Calculated properties

| Formula | Space group | System | experiment | Theory | Theoretical energy band gap [eV] |
|---|---|---|---|---|---|
| LaYAgCu | - | (110) film, about 8 Å thick, with Zn for the outermost Ag | - | HSE12s | 0.00 |
| Ba5Ca | Amm2 | (010) surface, 4.3 Å film | - | HSE06 | 0.00 |
| Ti4Au4AlIn3 | Imm2 | - | - | HSE06 | 0.00 |
| SrRhAs | P213 | (001) surface, 6.5 Å film | - | r2SCAN | 0.00 |
| MoIr4Cu3Al4(100) | C2 | slab thickness = 4.1 Å | - | vdW-DF | 0.00 |
| Ag3InSn2 | Cmcm | (010) surface, 12.8 Å film | - | HSEsol | 0.00 |
| CsY2TlSe4 | P-6m2 | (11-20) surface, 4.1 Å film | - | HSE06 | 3.32 |
| Mg3PtPd | - | (001)-cut slab, thickness ≈ 9 Å, indexed as {110} in the underlying tetragonal cell, Zn substituted for the outermost Mg | - | HSE06 | 0.00 |
| GdZnAsO(100) | P4/nmm | slab thickness = 5.9 Å | - | PBEsol+SOC | 0.18 |
| HfVGe(100) | P4/nmm | slab thickness = 3.7 Å | - | r2SCAN+SOC | 0.00 |
| NbRuRhAl | - | (110)-cut slab, ~8 Å thick, outermost Al replaced by Cu | - | HSE06 | 0.00 |
| AlSiS3 | P-31m | - | - | LDA | 1.65 |
| ordered LaSe0.8S0.2 | I4/mmm | - | - | TASK | 0.00 |
| YPdGa(001) | Pnma | slab thickness = 3.8 Å | - | HSE06 | 0.00 |
| CdS | P42/mnm | - | CdS (P63mc): band gap 2.4 eV (bulk) | HSE06 | 2.29 |
| Hf4RhPd(100) | Cmmm | slab thickness = 6.9 Å | - | HSE06 | 0.00 |